Simulation summary

## InCu4Y (F-43m, no. 216)
DFT (r2SCAN) results
theoretical density: 8.22 g cm⁻³
decomposition energy (negative if stable): -28 meV per atom
cohesion energy: 3.99 eV per atom
DOS at the Fermi level: 0.04 per eV per atom